First-principles data

Formula	System	Functional	Remark	Result
B penetration TS at TiSi(210) (Si/Ti-terminated)	axes b < c < a, 1.0 B atoms/nm², between its most stable site on the surface and that up to 2.15 Å deep	rev-vdW-DF2	the saddle leads to a state with a displaced host atom	maximal displacement magnitude among host atoms 0.62 angstrom; E_strain(host) 1.05 eV
subsurface F interstitial in Si/Ti-terminated C54-TiSi₂(131)	axes a < b < c, the most weakly bound atom of an adsorbed layer of 5.4 F atoms/nm² (4 per cell), with the others left on the surface, most stable site 2.15 to 4.3 Å deep	rev-vdW-DF2	metastable, as a structure with a displaced host atom lies lower	maximal host-lattice displacement u_max produced jointly by all F atoms in the cell 1.11 angstrom; host-lattice strain energy per cell due to all F atoms 2.38 eV
subsurface H_i in PtSi(011) (Si termination)	lattice axes b < a < c, H coverage 10.1 nm⁻² (8 atoms per cell), most weakly bound adatom in its most stable site up to 2.37 Å deep, other adatoms remaining on the surface	rev-vdW-DF2	-	maximal host-lattice displacement u_max produced jointly by all H atoms in the cell 0.57 angstrom; host-lattice strain energy per cell due to all H atoms 0.92 eV
P at a subsurface interstitial site of the Co/Si-terminated CoSi₂(110) surface	1.2 × 10¹⁴ P atoms/cm², most stable position in the 2.15–4.3 Å depth range	rev-vdW-DF2	-	maximal displacement magnitude among host atoms 0.66 angstrom; E_strain(host) 1.43 eV
subsurface interstitial F under the Si-terminated TaSi2(10-12) surface	the most weakly bound atom of an adsorbed layer of 9.8 F atoms/nm² (10 per cell), with the others left on the surface, most stable site up to 2.15 Å deep	rev-vdW-DF2	the layer reconstructs the surface, and other reconstructions may be lower; metastable, as a structure with a displaced host atom lies over 1 eV lower	maximal host-lattice displacement u_max produced jointly by all F atoms in the cell 1.65 angstrom; host-lattice strain energy per cell due to all F atoms 5.47 eV
adsorbed O atom on RuAl(110) with mixed Al–Ru termination	least tightly bound of 8 adsorbed O per cell (10.5 per nm²), on its energetically most favorable site, with the others kept on the surface	rev-vdW-DF2	-	maximal host-lattice displacement u_max produced jointly by all O atoms in the cell 0.38 angstrom; host-lattice strain energy per cell due to all O atoms 0.94 eV